Relaxed structures from a DFT study of interstitial Na at the 30° Shockley partial in C (Fd-3m)

They can include metastable forms and reference structures, such as a clean host or a free molecule. Learned potentials proposed many of the starting structures, and made any amorphous part.

The defect in the dipole's cell (C576Na, net moment 1 μB), relaxed in r2SCAN:
577
Lattice="13.4648 -12.3769 0.6472 12.7765 12.3769 -0.4994 0 0 10.0687" pbc="T T T"
C 15.179 3.865 -0.057
C 7.87 4.337 -0.135
C 16.619 4.388 -0.091
C 7.877 5.885 -0.135
C 16.611 5.918 -0.093
C 9.348 6.409 -0.075
C 18.056 6.434 -0.136
C 9.402 1.779 -0.021
C 13.771 1.803 -0.005
C 10.848 2.306 -0.018
C 10.817 3.846 -0.049
C 12.27 4.366 -0.042
C 12.263 5.906 -0.042
C 13.716 6.422 -0.044
C 9.374 7.957 -0.041
C 13.727 7.961 -0.023
C 10.842 8.476 -0.006
C 15.175 8.473 -0.038
C 15.198 10.011 0.002
C 8.114 -0.293 0.132
C 9.506 0.235 0.073
C 10.895 10.023 0.055
C 12.35 10.542 0.061
C 8.14 -1.855 0.202
C 18.411 -4.36 0.32
C 6.737 -3.941 0.307
C 6.735 -2.455 0.301
C 5.282 -4.427 0.371
C 19.924 -3.92 0.48
C 3.854 -1.858 0.472
C 20.048 -2.461 0.59
C 3.886 -0.28 0.566
C 2.506 0.252 0.632
C 21.49 -1.873 0.748
C 2.63 1.817 0.749
C 25.886 -0.264 0.78
C 24.466 0.265 0.821
C 4.131 2.317 0.811
C 4.164 3.863 0.871
C 21.582 -0.226 0.972
C 21.672 2.385 0.993
C 21.684 3.91 1.003
C 5.648 4.354 0.991
C 20.236 1.898 1.106
C 17.353 3.876 1.147
C 18.789 4.409 1.093
C 18.784 5.93 1.095
C 7.146 6.405 1.101
C 6.026 -0.437 1.202
C 7.183 1.742 1.161
C 15.948 1.81 1.216
C 8.641 2.288 1.196
C 13.033 2.314 1.246
C 17.377 2.334 1.165
C 8.614 3.83 1.158
C 13.004 3.854 1.221
C 10.077 4.356 1.194
C 14.449 4.373 1.206
C 10.075 5.9 1.195
C 14.441 5.91 1.205
C 11.537 6.418 1.219
C 15.887 6.426 1.181
C 11.554 7.962 1.247
C 15.893 7.957 1.196
C 14.577 -0.256 1.3
C 18.905 -0.234 1.296
C 11.653 0.251 1.321
C 16.008 0.266 1.262
C 11.591 1.793 1.26
C 13.012 8.478 1.253
C 13.05 10.022 1.301
C 14.501 10.538 1.293
C 11.751 -10.542 1.393
C 13.209 -10.027 1.393
C 13.242 -8.483 1.431
C 14.705 -7.972 1.447
C 11.79 -4.375 1.441
C 13.238 -3.858 1.426
C 13.204 -2.318 1.383
C 17.637 -2.311 1.431
C 10.284 -1.817 1.408
C 14.655 -1.798 1.362
C 10.224 -0.274 1.353
C 7.346 0.201 1.352
C 10.353 -7.96 1.468
C 10.355 -6.427 1.475
C 14.718 -6.427 1.461
C 11.803 -5.913 1.454
C 16.184 -5.916 1.493
C 7.451 -4.417 1.55
C 16.178 -4.368 1.473
C 8.886 -3.883 1.489
C 17.647 -3.851 1.515
C 8.859 -2.346 1.458
C 6.01 -1.909 1.549
C 19.113 -1.812 1.529
C 20.231 0.431 1.516
C 19.129 -6.461 1.641
C 7.457 -5.937 1.552
C 4.56 -3.914 1.656
C 4.575 -2.392 1.674
C 20.629 -4.435 1.766
C 4.739 0.214 1.799
C 22.116 -3.907 1.867
C 1.788 -0.27 1.875
C 0.37 0.259 1.914
C 22.188 -2.357 1.96
C 23.655 -1.834 1.984
C 23.762 -0.26 2.078
C 4.866 1.765 2.066
C 22.384 0.277 2.151
C 22.397 1.858 2.207
C 6.387 2.244 2.312
C 19.503 2.451 2.344
C 6.389 3.818 2.302
C 19.503 3.938 2.338
C 20.96 4.424 2.283
C 18.094 1.849 2.424
C 7.867 4.341 2.384
C 16.622 4.386 2.42
C 7.868 5.897 2.384
C 16.613 5.917 2.42
C 9.341 6.414 2.446
C 18.059 6.434 2.379
C 16.723 -0.244 2.543
C 18.116 0.28 2.492
C 9.393 1.777 2.499
C 13.774 1.802 2.507
C 10.845 2.304 2.5
C 15.209 2.324 2.477
C 10.815 3.845 2.469
C 15.181 3.863 2.456
C 12.269 4.365 2.475
C 12.263 5.906 2.475
C 13.716 6.423 2.472
C 9.358 7.964 2.479
C 13.729 7.963 2.494
C 10.831 8.479 2.515
C 15.181 8.476 2.478
C 15.213 10.017 2.517
C 13.915 -10.549 2.639
C 15.39 -2.314 2.646
C 12.456 -1.805 2.632
C 16.842 -1.788 2.638
C 12.399 -0.261 2.581
C 9.466 0.237 2.603
C 13.83 0.258 2.552
C 10.877 10.025 2.576
C 12.341 10.544 2.584
C 11.053 -10.013 2.679
C 15.388 -10.034 2.661
C 11.073 -8.474 2.709
C 15.426 -8.49 2.709
C 12.524 -7.965 2.699
C 12.531 -6.425 2.71
C 9.629 -5.918 2.746
C 13.986 -5.912 2.712
C 9.617 -4.388 2.734
C 13.973 -4.371 2.696
C 11.056 -3.866 2.699
C 15.429 -3.855 2.703
C 11.022 -2.326 2.663
C 8.117 -1.836 2.723
C 8.023 -0.302 2.659
C 16.902 -7.987 2.76
C 8.185 -6.437 2.787
C 16.916 -6.434 2.777
C 18.39 -4.363 2.838
C 6.718 -3.899 2.828
C 6.702 -2.354 2.821
C 18.389 -5.926 2.854
C 5.28 -4.418 2.887
C 19.873 -2.274 2.949
C 19.872 -3.85 2.952
C 3.89 -1.857 2.987
C 3.992 -0.3 3.07
C 2.554 0.248 3.132
C 21.414 -1.79 3.179
C 20.267 0.43 3.175
C 25.879 -0.263 3.312
C 2.642 1.813 3.26
C 4.136 2.311 3.324
C 21.588 -0.227 3.359
C 24.461 0.266 3.352
C 4.167 3.862 3.386
C 20.252 1.909 3.527
C 21.678 2.398 3.491
C 21.687 3.917 3.515
C 5.648 4.357 3.507
C 18.785 4.42 3.618
C 18.782 5.936 3.619
C 7.126 6.443 3.605
C 18.948 -0.197 3.736
C 7.161 1.735 3.688
C 15.935 1.82 3.735
C 8.633 2.283 3.715
C 17.363 2.358 3.683
C 8.608 3.83 3.675
C 13.003 3.854 3.735
C 17.345 3.89 3.666
C 10.075 4.355 3.711
C 14.448 4.374 3.719
C 10.071 5.902 3.711
C 14.44 5.91 3.719
C 11.535 6.419 3.734
C 15.885 6.426 3.695
C 15.891 7.955 3.713
C 14.557 -0.252 3.821
C 11.654 0.251 3.827
C 15.982 0.275 3.784
C 11.591 1.794 3.773
C 13.032 2.315 3.759
C 11.551 7.963 3.761
C 13.012 8.478 3.768
C 13.05 10.022 3.814
C 14.504 10.539 3.806
C 11.751 -10.542 3.916
C 13.208 -10.025 3.914
C 13.241 -8.483 3.95
C 13.23 -3.859 3.942
C 13.186 -2.317 3.897
C 10.285 -1.817 3.917
C 14.62 -1.798 3.877
C 10.229 -0.272 3.858
C 7.269 0.2 3.937
C 10.354 -7.956 3.984
C 14.704 -7.971 3.966
C 10.356 -6.426 3.992
C 14.714 -6.427 3.98
C 11.802 -5.912 3.972
C 16.179 -5.915 4.012
C 11.787 -4.375 3.958
C 16.168 -4.366 3.993
C 8.887 -3.883 4
C 17.634 -3.841 4.038
C 8.86 -2.346 3.968
C 17.589 -2.289 3.964
C 7.457 -5.934 4.061
C 7.452 -4.416 4.057
C 19.059 -1.731 4.054
C 19.123 -6.451 4.157
C 4.556 -3.917 4.178
C 4.566 -2.399 4.21
C 5.984 -1.905 4.16
C 20.595 -4.356 4.269
C 22.08 -3.872 4.373
C 1.8 -0.27 4.381
C 4.659 0.221 4.383
C 0.381 0.259 4.421
C 22.096 -2.321 4.453
C 23.604 -1.818 4.491
C 5.97 -0.433 4.526
C 23.696 -0.253 4.599
C 4.845 1.776 4.595
C 22.253 0.292 4.654
C 22.354 1.854 4.72
C 6.38 2.257 4.832
C 19.526 2.368 4.845
C 6.385 3.825 4.818
C 19.518 3.907 4.847
C 20.961 4.421 4.798
C 18.095 1.866 4.921
C 7.863 4.35 4.893
C 16.613 4.398 4.935
C 7.864 5.914 4.89
C 16.609 5.923 4.936
C 18.055 6.438 4.896
C 16.725 -0.223 5.033
C 18.167 0.346 4.963
C 9.402 1.778 5.012
C 13.763 1.806 5.023
C 10.847 2.306 5.015
C 15.196 2.333 4.992
C 10.816 3.847 4.984
C 15.174 3.87 4.971
C 12.269 4.366 4.991
C 12.263 5.906 4.991
C 9.337 6.424 4.953
C 13.715 6.422 4.989
C 9.351 7.977 4.984
C 13.727 7.961 5.01
C 10.827 8.483 5.022
C 15.175 8.473 4.996
C 15.2 10.012 5.036
C 15.346 -2.305 5.147
C 12.442 -1.804 5.148
C 16.772 -1.777 5.132
C 12.384 -0.26 5.098
C 9.506 0.235 5.106
C 13.81 0.262 5.068
C 10.865 10.028 5.078
C 12.338 10.545 5.089
C 13.92 -10.549 5.153
C 11.037 -10.02 5.196
C 15.392 -10.035 5.177
C 11.066 -8.478 5.226
C 15.427 -8.49 5.225
C 12.52 -7.967 5.217
C 12.527 -6.427 5.227
C 13.981 -5.914 5.23
C 13.964 -4.372 5.213
C 11.052 -3.865 5.217
C 15.413 -3.852 5.218
C 11.014 -2.325 5.18
C 8.141 -1.854 5.236
C 8.115 -0.294 5.165
C 16.902 -7.987 5.277
C 8.182 -6.433 5.304
C 16.914 -6.432 5.295
C 9.627 -5.917 5.263
C 9.614 -4.386 5.252
C 6.737 -3.94 5.341
C 6.736 -2.454 5.335
C 18.385 -5.919 5.373
C 5.282 -4.425 5.404
C 18.376 -4.35 5.357
C 19.844 -3.813 5.494
C 19.811 -2.231 5.541
C 3.855 -1.858 5.507
C 3.887 -0.28 5.601
C 21.352 -1.768 5.733
C 2.507 0.253 5.667
C 25.883 -0.263 5.813
C 2.631 1.818 5.783
C 4.132 2.319 5.845
C 21.499 -0.217 5.919
C 24.463 0.265 5.851
C 4.165 3.866 5.905
C 21.664 2.394 6.018
C 21.682 3.916 6.035
C 5.649 4.359 6.024
C 20.219 1.926 6.111
C 18.783 4.426 6.124
C 18.782 5.94 6.129
C 7.134 6.441 6.116
C 6.027 -0.437 6.237
C 18.798 -0.116 6.234
C 7.184 1.743 6.194
C 15.924 1.834 6.242
C 8.641 2.29 6.226
C 17.348 2.386 6.185
C 8.612 3.835 6.186
C 17.338 3.904 6.174
C 10.076 4.359 6.224
C 14.447 4.376 6.239
C 10.072 5.905 6.223
C 14.44 5.911 6.238
C 11.534 6.421 6.248
C 15.886 6.427 6.214
C 15.893 7.957 6.23
C 14.542 -0.245 6.326
C 15.96 0.292 6.282
C 11.589 1.794 6.294
C 13.03 2.316 6.279
C 13.002 3.855 6.254
C 11.55 7.965 6.274
C 13.01 8.479 6.283
C 13.045 10.023 6.328
C 14.499 10.538 6.324
C 11.75 -10.542 6.426
C 13.208 -10.027 6.427
C 13.174 -2.315 6.414
C 17.457 -2.262 6.409
C 10.283 -1.816 6.442
C 14.596 -1.793 6.389
C 10.222 -0.273 6.387
C 7.347 0.201 6.386
C 11.65 0.252 6.354
C 20.188 0.451 6.444
C 13.241 -8.484 6.466
C 10.351 -7.958 6.502
C 14.704 -7.972 6.483
C 10.354 -6.426 6.509
C 14.713 -6.428 6.497
C 11.8 -5.913 6.489
C 16.177 -5.914 6.53
C 11.784 -4.376 6.476
C 16.159 -4.364 6.51
C 8.886 -3.882 6.524
C 13.225 -3.858 6.46
C 17.615 -3.825 6.543
C 8.859 -2.345 6.493
C 18.794 -1.61 6.538
C 7.457 -5.932 6.586
C 7.452 -4.414 6.585
C 6.011 -1.909 6.584
C 19.127 -6.45 6.671
C 4.56 -3.914 6.69
C 4.576 -2.392 6.708
C 20.614 -4.368 6.791
C 4.739 0.214 6.833
C 22.096 -3.877 6.883
C 1.787 -0.27 6.908
C 0.368 0.259 6.946
C 22.13 -2.333 6.965
C 23.627 -1.826 6.995
C 23.742 -0.26 7.092
C 22.356 0.273 7.14
C 4.867 1.766 7.099
C 22.387 1.856 7.228
C 6.388 2.245 7.345
C 6.39 3.82 7.332
C 20.958 4.429 7.316
C 18.03 0.413 7.427
C 18.054 1.916 7.43
C 19.489 2.474 7.357
C 19.499 3.952 7.367
C 7.868 4.344 7.407
C 7.873 5.899 7.406
C 18.058 6.436 7.416
C 16.661 -0.202 7.544
C 9.394 1.778 7.532
C 13.768 1.806 7.544
C 10.845 2.305 7.534
C 15.201 2.332 7.514
C 10.815 3.846 7.501
C 15.177 3.869 7.493
C 12.269 4.366 7.509
C 16.617 4.394 7.458
C 12.262 5.907 7.508
C 16.611 5.921 7.458
C 9.343 6.418 7.469
C 13.716 6.423 7.506
C 9.364 7.968 7.502
C 13.728 7.963 7.526
C 10.834 8.48 7.54
C 15.18 8.475 7.512
C 15.211 10.016 7.55
C 16.707 -1.772 7.623
C 12.393 -0.259 7.619
C 9.466 0.237 7.638
C 13.82 0.264 7.589
C 10.877 10.026 7.596
C 12.339 10.544 7.607
C 13.915 -10.549 7.673
C 11.048 -10.016 7.708
C 15.388 -10.033 7.696
C 11.07 -8.476 7.741
C 15.427 -8.489 7.743
C 12.521 -7.966 7.733
C 12.528 -6.427 7.745
C 13.981 -5.913 7.747
C 13.964 -4.373 7.732
C 11.055 -3.865 7.736
C 15.409 -3.85 7.736
C 11.019 -2.325 7.702
C 15.319 -2.303 7.667
C 12.449 -1.803 7.672
C 8.023 -0.302 7.694
C 16.904 -7.984 7.794
C 8.185 -6.434 7.821
C 16.919 -6.429 7.811
C 9.629 -5.917 7.781
C 9.617 -4.387 7.77
C 8.118 -1.836 7.758
C 18.396 -5.917 7.884
C 5.279 -4.418 7.924
C 18.409 -4.348 7.873
C 6.718 -3.898 7.864
C 6.702 -2.354 7.857
C 3.889 -1.858 8.021
C 19.923 -3.866 8.056
C 3.991 -0.3 8.104
C 20.245 0.456 8.055
C 18.899 -1.64 8.15
C 2.553 0.247 8.165
C 20.095 -2.411 8.35
C 21.472 -1.824 8.268
C 25.873 -0.263 8.339
C 21.584 -0.228 8.34
C 2.642 1.812 8.294
C 24.451 0.265 8.377
C 4.136 2.31 8.357
C 4.168 3.861 8.419
C 18.852 -0.137 8.494
C 20.248 1.906 8.524
C 21.675 2.392 8.514
C 21.686 3.914 8.547
C 5.65 4.353 8.539
C 7.154 6.403 8.645
C 7.162 1.735 8.722
C 8.634 2.283 8.747
C 17.36 2.363 8.722
C 8.61 3.829 8.706
C 17.345 3.892 8.71
C 10.076 4.355 8.743
C 18.786 4.416 8.656
C 10.074 5.9 8.742
C 18.783 5.934 8.657
C 15.885 6.425 8.733
C 15.891 7.955 8.75
C 17.576 -2.266 8.82
C 15.979 0.282 8.818
C 11.592 1.794 8.81
C 15.934 1.825 8.776
C 13.033 2.315 8.798
C 13.003 3.855 8.772
C 14.448 4.374 8.758
C 14.44 5.91 8.756
C 11.537 6.418 8.767
C 11.554 7.962 8.793
C 13.013 8.478 8.8
C 13.05 10.021 8.845
C 14.503 10.538 8.838
C 11.746 -10.543 8.947
C 13.206 -10.026 8.946
C 13.188 -2.316 8.945
C 14.621 -1.794 8.921
C 10.23 -0.272 8.896
C 14.558 -0.249 8.862
C 11.656 0.251 8.866
C 13.24 -8.483 8.983
C 10.352 -7.958 9.017
C 14.705 -7.97 9
C 10.355 -6.426 9.027
C 14.717 -6.425 9.013
C 11.802 -5.913 9.007
C 16.185 -5.91 9.044
C 11.787 -4.375 8.995
C 16.178 -4.357 9.021
C 8.887 -3.883 9.036
C 13.232 -3.858 8.981
C 17.653 -3.82 9.04
C 8.861 -2.346 9.005
C 10.286 -1.816 8.956
C 7.269 0.2 8.971
C 7.457 -5.935 9.097
C 7.452 -4.417 9.093
C 19.133 -6.46 9.189
C 4.555 -3.918 9.213
C 4.564 -2.399 9.244
C 5.984 -1.905 9.195
C 20.644 -4.448 9.324
C 22.123 -3.901 9.413
C 1.798 -0.271 9.413
C 4.659 0.22 9.417
C 22.211 -2.341 9.51
C 23.652 -1.83 9.533
C 0.378 0.259 9.453
C 5.97 -0.434 9.561
C 23.703 -0.257 9.629
C 4.845 1.775 9.628
C 22.263 0.297 9.692
Na 20.152 -0.721 9.757
C 22.354 1.853 9.754
C 20.963 4.411 9.833
C 6.38 2.255 9.866
C 19.538 2.333 9.882
C 6.387 3.82 9.853
C 19.524 3.888 9.884
C 18.189 0.28 9.977
C 18.118 1.823 9.955
C 15.206 2.326 10.034
C 16.894 -1.771 10.143
C 12.393 -0.261 10.138
C 16.766 -0.243 10.069
C 13.824 0.259 10.11
C 13.918 -10.55 10.186
C 11.036 -10.021 10.229
C 15.391 -10.035 10.21
C 13.977 -4.368 10.247
C 11.019 -2.325 10.22
C 15.412 -2.309 10.185
C 12.452 -1.805 10.191
C 11.066 -8.479 10.26
C 15.428 -8.491 10.258
C 12.521 -7.967 10.25
C 16.904 -7.988 10.309
C 8.182 -6.438 10.339
C 12.53 -6.426 10.261
C 16.92 -6.434 10.326
C 9.627 -5.92 10.298
C 13.987 -5.911 10.264
C 9.615 -4.387 10.287
C 11.054 -3.865 10.253
C 15.438 -3.85 10.252
C 18.393 -5.925 10.4
